DFT results

[r²SCAN+rVV10] tetragonal Co3Cu4 (I4mm, #107): net spin moment = 0.79 μB/atom
[r2SCAN] TaTi2O6 (P-31m), (11-20) surface, 5.0 Å film: net spin moment = 0.11 μB/atom